Computed values

Q: What does r2SCAN+rVV10 shifted to the HSE06 gap give for Tl₂HoYSe₄ in P2/m?
A: The n_∞ is 2.72, the clamped-ion dielectric permittivity ε(∞) is 7.38, the optical constant n at 589 nm is 2.96, the zero-frequency electronic birefringence Δn(0) is 0.103, the Δn(589 nm) is 0.133 and the direct absorption onset at α = 1 μm⁻¹ is 2.96 eV.

Q: What does DFT-r2SCAN give for Li₃GdAs₂ in P-3m1?
A: The V_zz(Gd) is -2.01 ×10²¹ V/m², the quadrupole asymmetry parameter for gadolinium is 0.00, the absolute value of the nuclear quadrupole coupling constant of gadolinium is 61.8 MHz, the highest-frequency Gd NQR line is 30.9 MHz, the V_zz(As) is 0.95 ×10²¹ V/m² and the quadrupole asymmetry parameter for arsenic is 0.00.

Task: estimate the DFT-r2SCAN result for HfZrAgAu in P4mm.
Answer: ρ × λ (worst axis) 18.2 ×10⁻¹⁶ Ω m²

Task: estimate the DFT-r2SCAN result for Zr₅SnSi₂ in I4/mcm.
Answer: average partial charge on zirconium by Bader partitioning 1.11 e, average partial charge on tin by Bader partitioning -1.93 e and average partial charge on silicon by Bader partitioning -1.80 e

Q: What does DFT-r2SCAN give for HfZn₅ in P-62m?
A: The CIE L* is 79, the a* value is -2, the yellowness (b*) is 2 and the C* (CIELAB color) is 3.

Q: What does DFT-r2SCAN give for ScAgAuZn in F-43m (remark: metallic, and in good metals electrons carry most of the heat)?
A: The bulk modulus divided by modulus of rigidity is 4.68, the speed of longitudinal sound waves is 3.79 km s⁻¹, the shear wave velocity is 1.54 km s⁻¹, the mean sound speed is 1.75 km s⁻¹, the Debye temperature is 201 K and the glass limit of κ_lat is 0.57 W/(m K).

Q: What does DFT-r2SCAN give for Sr₂PtZn₆ in P-3m1?
A: The spectral width of the indefinite-permittivity range is 0.00 eV and the mean interband ε″ (800–2500 nm) is 48.

Q: What does r2SCAN+rVV10 shifted to the HSE06 gap give for C₁₈H₂₈Br₂O₂ in P-1?
A: The refractive index at 589 nm in a direction 27° from the b axis is 1.58, the n(589 nm) at 46° from the a axis is 1.74 and the 589 nm refractive index for polarization 13° off the c-axis is 1.84.